First-principles data

SCAN predicts that Al3Ga3Sb2PAs3 in Cm (ε_[100] = -1.5%, uniaxial) has a mean electron mass of 0.23 electron masses.
HSE06 gives CuAgSn6 in R-3 a density of states within about 0.2 eV of the Fermi level of 0.404 states/eV per atom.
HSE06 predicts that ZrBaF6 in Fm-3m has a calculated smallest direct gap of 9.186 eV and a median energy of the optical transitions of 14.82 eV.
vdW-DF3-opt1 predicts that Y2La4Si3Se3 in C2/m (remark: doubtful: it includes the strain energy of another functional's geometry) has an energy of formation of -1.3 eV per atom.